| Formula | Symmetry | System | Method | Remark | Result | lab value |
|---|---|---|---|---|---|---|
| MoPt2Zn | #123 | - | r2SCAN | - | magnetic moment per atom 0.0 μB per atom | - |
| AlPS4 (aluminum thiophosphate) | #112 | - | r2SCAN | - | shear modulus G 9 GPa; Young modulus 22 GPa | - |
| BaGeOS2 | #19 | - | r2SCAN+rVV10 | - | enthalpy of formation -1.8 eV atom⁻¹ | - |
| Na2Mg3Pb2 | #72 | - | r2SCAN | - | D_calc 4.90 g/cm³; formation energy with respect to competing phases -9 meV/atom; cohesive energy 2.07 eV atom⁻¹; DOS(EF) 0.01 per eV per atom | - |
| KCN (potassium cyanide) | #36 | - | r2SCAN | - | enthalpy of formation 0.1 eV atom⁻¹ | KCN (Fm-3m): formation enthalpy = -113 kJ/mol (298 K) |
| KCr3O8 | #12 | - | r2SCAN | - | D_calc 3.03 g/cm³; formation energy with respect to competing phases -24 meV/atom; cohesive energy 4.90 eV atom⁻¹ | - |
| Ta4Co5As5 | #82 | - | r2SCAN | - | magnetic moment per atom 0.0 μB per atom | - |
| TiFeRu4Ge2 | #141 | - | r2SCAN+rVV10 | - | magnetic moment per atom 0.5 μB per atom | - |
| Ni2Te | #166 | - | LDA | - | magnetic moment per atom 0.0 μB per atom | - |
| Sr3BN3 | #123 | - | r2SCAN+rVV10 | - | D_calc 4.32 g/cm³; formation energy with respect to competing phases -52 meV/atom; cohesive energy 4.95 eV atom⁻¹ | - |
| NiMn3O5 | #63 | - | r2SCAN+U | - | magnetic moment per atom 0.0 μB per atom | - |
| Hf3Ni4Be2Si2 | Immm | - | r2SCAN | - | bulk modulus K 175 GPa | - |
| LaRhBiSb | #129 | - | r2SCAN | - | magnetic moment per atom 0.1 μB per atom | - |
| KFe3F7 | #148 | - | r2SCAN+U+rVV10 | the magnetic order is undecided | maximum on-site magnetic moment 3.42 μB; magnetization 0.80 T; energy change from FM to the most stable non-FM ordering 0.0 meV per magnetic atom | - |
| MgH(BH4) | #24 | - | G0W0 from r2SCAN | - | computed difference between the direct and fundamental G0W0 band gaps without excitonic effects 0.59 eV | - |
| SrMnIrO6 | #149 | - | r2SCAN+U | - | maximum on-site magnetic moment 2.58 μB; magnetization 0.00 T; energy change from FM to the most stable non-FM ordering -116 meV per magnetic atom | - |
| Ni3ZnAl2 | #164 | - | PBE | - | enthalpy of formation -0.5 eV atom⁻¹ | - |
| Fe2CoGe | #129 | - | r2SCAN | - | bulk modulus K 176 GPa | - |
| Pt5SnSi | #123 | - | r2SCAN | - | shear modulus G 77.5 GPa; Young modulus 209 GPa | - |
| KVO3 (potassium metavanadate) | #28 | - | r2SCAN+rVV10 | - | magnetic moment per atom 0.0 μB per atom | - |
| PdCl3 (palladium trichloride) | #12 | - | r2SCAN+rVV10 | - | enthalpy of formation -0.6 eV atom⁻¹ | - |
| Ga4AlAs5 | #160 | - | r2SCAN | - | enthalpy of formation -0.5 eV atom⁻¹ | - |
| CuBr2 (copper(II) bromide) | #61 | - | r2SCAN+rVV10 | - | enthalpy of formation -0.3 eV atom⁻¹ | CuBr2 (C2/m): formation enthalpy = -139 kJ/mol (298 K) |
| Rb4Fe5O10 | #82 | - | r2SCAN+U | - | volume per atom 17 A^3/atom | - |
| NaAu3 | #156 | - | r2SCAN | - | volume per atom 21 A^3/atom | - |
| Ta2MnFe3 | #194 | - | r2SCAN | - | maximum on-site magnetic moment 2.60 μB; magnetization 0.30 T; absolute spin polarisation at the Fermi level 1 %; energy change from FM to the most stable non-FM ordering -25 meV per magnetic atom | - |
| SrMnO2 | #63 | double counting: following, kelvin: 600 | PBEsol+DMFT at 600 K | - | magnetic-ion contribution to the states at the poorer edge of that gap 51 % | - |
| Be2B2O5 | #4 | - | r2SCAN | - | D_calc 3.11 g/cm³; cohesive energy 6.53 eV atom⁻¹ | - |
| CdNiVO4 | #74 | - | r2SCAN | - | D_calc 5.93 g/cm³; formation energy with respect to competing phases 59 meV/atom; cohesive energy 4.92 eV atom⁻¹ | - |
| MnCo4P | #129 | - | r2SCAN | - | energy change from FM to the most stable non-FM ordering 89.9 meV per magnetic atom | - |
| Sc2Ti3CH2 | #166 | - | PBEsol | - | D_calc 3.83 g/cm³; DOS(EF) 0.77 per eV per atom | - |
| Na2AgI4 | #194 | - | r2SCAN | - | D_calc 4.26 g/cm³; formation energy with respect to competing phases 87 meV/atom; cohesive energy 2.29 eV atom⁻¹; DOS(EF) 0.26 per eV per atom | - |